Simulation summary

Crystal & Space group & Theory & Result \\
\hline
ZrVSb & I4/mmm & SOGGA11 & DOS within ~0.2 eV of EF 0.660 states/eV per atom \\
GeHf5N8 & R-3m & mBEEF & volume per atom 12.5 Å3/atom \\